DFT results

Q: What does r²SCAN+rVV10 give for CrSe2 in Fd-3m, no. 227?
A: The net magnetic moment μ is 0.78 Bohr magnetons per atom.

Q: What does DFT (r2SCAN) give for Mn3Ge2O10 in C2/m (remark: the magnetic order is undecided)?
A: The net magnetic moment μ is 0.20 Bohr magnetons per atom.

Q: What does DFT (r2SCAN) give for Ba2C4LaN8Na in P422, no. 89?
A: The bulk elastic modulus is 65 GPa.

Q: What does DFT (r2SCAN) give for the (100) surface of BNTi3 in Pnma, no. 62?
A: The surface energy σ is 2.83 J/m2.

Task: estimate the hybrid DFT (HSE06) result for Ba2Cu2Mg2P4Sr in P-3m1, no. 164.
Answer: volume 23.4 Å³/atom

Q: What does hybrid DFT (HSE06) give for Cu2ZnSiTe3S in Cm?
A: The calculated minimum direct energy gap is 1.26 eV and the calculated fundamental gap including spin–orbit effects is 1.01 eV.

Q: What does DFT (r2SCAN) give for CuGePt14 in P2/m, no. 10?
A: The E_f is -0.08 eV per atom.

Task: estimate the r²SCAN+rVV10 result for the (100) surface of Ga4Rh3 in P4/mmm, no. 123 (alternative slab cut).
Answer: WF 4.64 eV

Q: What does r²SCAN+rVV10 give for Sb7Te in R3m, no. 160?
A: The calculated band-gap energy is 0.00 eV.

Q: What does DFT (r2SCAN) give for HSe16W8 in P-6m2, no. 187?
A: The net magnetic moment μ is 0.00 Bohr magnetons per atom.

Task: estimate the DFT (r2SCAN) result for the (101) surface of L10 PtZn.
Answer: WF 5.02 eV

Q: What does DFT (r2SCAN) give for the (21-30) surface of NiAs-type CuSn?
A: The WF is 4.38 eV.

Task: estimate the r²SCAN+rVV10 result for As3CuGa2Sr2 in P-6m2, no. 187.
Answer: net magnetic moment μ 0.00 Bohr magnetons per atom

Task: estimate the DFT (r2SCAN) result for Mg2N4Ti5 in P-3m1, no. 164.
Answer: E_f -1.44 eV per atom

Q: What does DFT (r2SCAN) give for Cd2LiTe4Tl in I-42m, no. 121?
A: The optical dielectric constant calculated with r2SCAN is 8.22.

Q: What does hybrid DFT (HSE06) give for CdGeIn2P4 in I-42m, no. 121?
A: The calculated minimum direct energy gap is 1.58 eV.

Q: What does the study of doping limits (r²SCAN+rVV10, against HSE06's band edges) give for RbScSeTe in R3m, no. 160?
A: The EF − EV at the p-type doping limit is -0.66 eV and the n-type Fermi-level pinning position below the conduction band edge is -0.25 eV.

Q: What does DFT (r2SCAN) give for O11W4 in P2/c, no. 13?
A: The mass per unit volume is 7.04 g cm⁻³, the ΔE vs. competing phases is 104 meV/atom and the energy of cohesion is 6.41 eV per atom.

Task: estimate the hybrid DFT (HSE06) result for Li6O2Te in Pmmn.
Answer: calculated band-gap energy 2.16 eV

Task: estimate the r²SCAN+rVV10 result for the (100) surface of CsAgTe in Cmcm.
Answer: IP 4.44 eV

Q: What does DFT (r2SCAN) give for the (100) surface of BaThPt4 in F-43m?
A: The surface energy σ is 0.65 J/m2.

Q: What does hybrid DFT (HSE06) give for KSe2Tl in I4/mcm, no. 140?
A: The volume is 30.1 Å³/atom.

Task: estimate the DFT-PBEsol result for AuMnO2 in C2/m, no. 12.
Answer: E_f -1.04 eV per atom

Task: estimate the DFT (LDA) result for B2FeMo2 in P4/mbm, no. 127.
Answer: mass per unit volume 8.95 g cm⁻³, ΔE vs. competing phases 57 meV/atom and DOS at EF 0.55 per eV per atom
As measured, B2FeMo2 (P4/mbm) has a density of 8.441 g/cm³.